Rb3KAg2P2 (space group Pm), V_{K}⁰ center, calculated in a cell of 32 atoms | r²SCAN+rVV10 | net spin moment of the cell: 1 μB | largest spin moment on one atom: 0.095 μB
Zr5Pb3Sb (space group P63/mcm), Zr_{Pb}⁰ center, calculated in a cell of 36 atoms | DFT-r2SCAN | mean outward shift of the defect site's first shell of neighbours: 0.028 Å | largest shift of a host atom: 0.127 Å
AuSbTe2 (space group Cmmm), Au_{i}⁰ center, calculated in a cell of 32 atoms | HSEsol | density of states within about 0.4 eV of the Fermi level: 0.384 states/eV per atom
cubic Laves phase TiCo2, Mo_{Co} center, 1/16 substitution | vdW-DF3-opt1 | density of states within about 0.4 eV of the Fermi level: 1.352 states/eV per atom
CaPtAl (space group Pbcm), (010) surface, 3.8 Å film | DFT-PBEsol (remark: doubtful) | work function: 3.35 eV
CuAgIrBr6 (space group R3) | SevenNet-0 (machine-learned potential) (remark: doubtful: it includes the strain energy of another functional's geometry) | energy of formation: -0.40 eV/atom
MnFe6Ga (space group P-6m2) | DFT (LDA) (remark: doubtful) | net moment: 0.71 μB/atom
Y2RuPt3Ga4 (space group P-4m2), Pt_{Ga}⁰ center (site 1 of 3), calculated in a cell of 30 atoms | DFT-PBEsol | density of states within about 0.4 eV of the Fermi level: 0.492 states/eV per atom
(11-20) ordered Ga0.4Al0.6P surface (space group R3m), 5.8 Å slab | PET-OMAD-S (machine-learned potential) | surface energy: 1.01 J/m2
InAlI4 (space group P21/m), neutral I interstitial, 24-atom cell | r²SCAN+rVV10 | largest shift of a host atom: 2.983 Å
Fe2B3 (space group P63/mmc) | HISS | density of states within about 0.4 eV of the Fermi level: 0.214 states/eV per atom
La2Pd2Pt2AgGa3 (space group I212121) | DFT-r2SCAN | density of states within about 0.4 eV of the Fermi level: 0.536 states/eV per atom
La8SbPTe6 (space group C2/m) | DFT-HSE06 | computed band gap: 0.00 eV
TiMoW4PtAl (space group Pm) | DFT-r2SCAN | density of states within about 0.4 eV of the Fermi level: 0.841 states/eV per atom | shear modulus (Hill average): 111.4 GPa | Young's modulus (Hill average): 292.2 GPa | energy of mixing from TiMo5PtAl and TiW5PtAl in the Pmm2 structure: 0.355 meV/atom | Poisson's ratio (Hill average): 0.312 | longitudinal speed of sound in a polycrystal: 5.258 km/s
YMn2Ge2 (space group I4/mmm), (100) surface, 7.8 Å film | BEEF-vdW | density of states within about 0.2 eV of the Fermi level: 0.606 states/eV per atom | spin polarisation near the Fermi level: -10.30 % | largest spin moment on one atom: 2.926 μB
beta-Sr2SiO4 (space group P21/c), Re_{Sr} center (17-fold site), 1/16 substitution | MS-PBEl (remark: doubtful) | computed widest gap near the Fermi level: 1.744 eV